{"compound": "bare Mo(110)", "system": "reaction PhCOOH → C7H5O2* + H* (by O-H scission; PhCOOH = benzoic acid), 1.12 nm² cell", "method": "r²SCAN+rVV10", "q_Bader of the reacting Mo atom at the transition state [e]": 0.22, "q_Bader of the reacting O atom at the transition state [e]": -1.11, "q_Bader of the reacting H atom at the transition state [e]": 0.16}